Simulation summary

| Formula | Case | Theory | Remark | Electric quadrupole coupling constant C_Q of the O-17 nucleus [MHz] | η (EFG) |
|---|---|---|---|---|---|
| amorphous InGaZnO4 | O atom (bonded to 2 In, 1 Ga and 1 Zn; 3.32 Å from the defect) at an O vacancy holding one H (charge -1; as H on metal; the missing O was bonded to 1 In, 1 Ga and 1 Zn; nearest metals In at 1.5 Å, Ga at 1.6 Å, Ga at 2.6 Å, Ga at 3.5 Å and Ga at 3.6 Å) | r2SCAN | such values missed their lab check; a learned potential made the glass; the structure isn't a minimum in HSE06; metals trap two of the electrons, and in HSE06 such forms are almost never as stable as charge +1 | 1.24 | 0.55 |